Compound	Space group	Case	Functional	Remark	Result
Pca2₁ HfO2 with 3.12% Al on cation sites and 1.56% H on anion sites	-	stress-free, one quasi-random Hf31AlO63H cell, lowest unconstrained path found for polarization reversal in 32 formula units	HSE06 on r²SCAN+rVV10 geometries	not checked against measurements	ferroelectric switching barrier 60.9 meV per formula unit
reaction Hf(N(CH3)2)3N* + H* → Hf(N(CH3)2)2N* + HN(CH3)2* on Hf/N-terminated HfN(100)	-	-	optB88-vdW//rev-vdW-DF2	this method puts whole depositions too far uphill	reaction energy with each species adsorbed separately 0.79 eV
bulk diffusion of Ru in Cu	-	-	PBEsol	the same calculation in r2SCAN missed its lab check	energy of substitutional Ru relative to the lowest-energy Ru configuration there 0.00 eV; excess energy of the Ru_Cu–V_Cu defect complex over the most favorable Ru state there 1.23 eV
reaction Ni(CH2CHCH2)Cp(g) + 3 SiH4(g) → NiSi2(s) + CpH(g) + SiH3CH2CHCH2(g) + 4 H2(g)	-	-	rev-vdW-DF2	this method missed its lab check, putting depositions too far uphill	reaction energy (electronic) -2.21 eV; ΔG at 200 °C with each gas at 1 bar -3.31 eV; ΔG at 300 °C with each gas at 1 bar -3.54 eV; ΔG at 400 °C with each gas at 1 bar -3.77 eV
amorphous In-Ga-Zn-O (In:Ga:Zn = 2:3:1)	-	Ga atom (bonded to 5 O at 1.86 to 2.06 Å), defect-free, quenched sample 7	r²SCAN with semicore states	such values missed their lab check; a learned potential made the glass	⁷¹Ga NMR quadrupolar coupling parameter C_Q -11.0 MHz
wurtzite AlN	-	substitutional Mn on the Al site, charge +2, spin 1, about C3v symmetry, nucleus: Mn with 4 N at 1.80 to 1.81 Å, part of the defect and with the most spin	PBEsol on HSE06 geometries	not checked against measurements	manganese-55 quadrupolar coupling constant 2.47 MHz
3-atom Pt cluster on CH3-terminated Si(111), with one CH3 per top-layer Si atom	-	lowest form found, unreacted with the surface	r²SCAN+rVV10	this method missed its lab check; may include a change of the surface itself; includes the cost of undoing the adatoms' reaction with the surface; includes a change of depth between the clusters; includes a reaction with the surface; rests on an intact structure that is metastable against reacting with the surface	energy cost of splitting off one atom as an isolated adatom 1.07 eV
HfS2 (P-3m1) with 5.56% N substitution for S (1.7×10²¹ cm⁻³)	-	bulk layered crystal, periodic array of neutral dopants, at the undoped r2SCAN+rVV10 lattice, no spin-orbit coupling	r²SCAN on r²SCAN+rVV10 geometries	not checked against measurements	Fermi velocity relative to that of the undoped band, corrected for supercell zone folding 0.86; spectral weight of the unfolded band at the Fermi surface 91 %; N contribution to the band at the Fermi level 1.9 %; band weight on replaced host atom (undoped, at FS) 5.1 %
layer of H adatoms on Al-terminated NiAl(100)	-	10.6 H atoms/nm²	BEEF-vdW on rescaled rev-vdW-DF2 geometries	the same calculation in rev-vdW-DF2 missed its lab check on pure metals; the clean slab may be magnetic	mean adsorption energy of H per atom, gas-phase ½ H2 reference, negative if exothermic -0.25 eV
bond cleavage in HCOOH* to yield CHOH* and O* on Mo(110) with an acetylacetonate adlayer of 2.3 ligands nm⁻²	-	1.75 nm² cell, acac: acetylacetonate	optB88-vdW//rev-vdW-DF2	the same calculation in rev-vdW-DF2 missed its lab check on clean surfaces' barriers; the layer has a lower arrangement that the search missed; the clean surface's cell may differ in width	transition-state destabilization relative to the clean surface, both energies referenced to the gas (positive = less stable) 0.19 eV
interstitial O atom in the vicinity of the a-Al2O3/a-In3GaZn2O8 interface	-	2.7 Å into the amorphous In3GaZn2O8 from interface 1, bonded to 1 In + 1 O + 1 Zn at charge +1, bonded to 2 Ga + 1 In at charge -2	TASK	one site in one model; one charge is only metastable; the glass itself may hold the carrier; not converged with the cell's size; the same calculation in HSE06 missed its lab check	-1/-2 CTL referenced to the VBM of amorphous In3GaZn2O8 -0.07 eV
one Ni_N substitutional defect at 4.3 Å depth under the TiN(100) surface	-	-	rev-vdW-DF2	-	Ni height above the topmost atoms of the clean surface -4.23 Å; Ni displacement from the ideal lattice site 0.07 Å; shortest Ni–Ti distance 2.25 Å; Bader charge of the nickel atom -1.12 e; largest atomic displacement in the host lattice 0.25 Å
Si-O hydrolysis of SiF3-OTi(OH)3 (Ti silicate cluster) aided by H3PO4(aq)	-	3 further explicit waters, etchant at 1 mol/L, associative path	B3LYP-D4/C-PCM	this method missed its lab check; the metal has fewer neighbors than in many solids, so may react far more easily than its film; the metal may hold too few waters; forms with a further bridge, which can be much lower, were left out	Gibbs free energy increase at 25 °C between the two points that define the ωB97M-V barrier 61.0 kJ/mol
F⁻-induced In–N bond scission in the InN model cluster In(OH)F(H2O)-NHIn(OH)2(H2O) in water	-	3 further explicit waters, etchant at 1 mol/L, a path on which the metal first binds the new group	LC-ωPBE-D3(BJ)/SMD//B3LYP-D4	this method missed its lab check; includes the metal's uptake of water; the metal may hold too few waters; forms with a further bridge, which can be much lower, were left out	ΔG(separated reactants → reactant complex) at 25 °C -12.7 kJ/mol; free energy ΔG at 25 °C of the first activated complex, in which In-F forms as In-O breaks, taking the separated reactants as zero 18.8 kJ/mol; G_rel of the intermediate after coordination of a new non-water ligand to the metal and before bond cleavage (25 °C, reference: separated reactants) -14.9 kJ/mol; Gibbs free energy of the product complex relative to the separated reactants at 25 °C -31.0 kJ/mol
acetic-acid-assisted hydrolysis of the Si-O bond in SiF3-OSiH3, a cluster model of SiO2, in aqueous solution	-	3 further explicit waters, etchant at 1 mol/L, associative path	ωB97M-V/SMD//B3LYP-D4	this method missed its lab check	electronic energy ΔE of transition state 4 (Si–O bond rupture) referenced to the free reactants -35.5 kJ/mol; electronic energy of the exit-channel complex relative to the separated-reactant asymptote -42.0 kJ/mol
rutile SnO2	P4_2/mnm	substitutional Cu on the Sn site, charge -1, 2 unpaired electrons, no free-carrier scattering, averaged over directions	HSE06 (partly with r²SCAN force constants) + T-matrix and Boltzmann transport	the same calculation in r2SCAN missed its lab check on dopants that give free carriers; the defect's scattering is probably a little low; leaves out scattering by the defect's spin or reorientation	lattice thermal conductivity (LTC) with 1 × 10^17 defects/cm^3 at T = 300 K 47.7 W/(m·K); phononic thermal conductivity at 300 K with 1 × 10¹⁸ defects per cubic centimeter 47.6 W/(m·K); κph (T = 300 K, n_def = 1 × 10¹⁹ cm⁻³) 46.9 W/(m·K); lattice heat conductivity for 1 × 10²⁰ defects per cubic centimetre at 300 K 41.5 W/(m·K); kL (300 K, defect conc. 1e21 cm⁻³) 24.7 W/(m·K)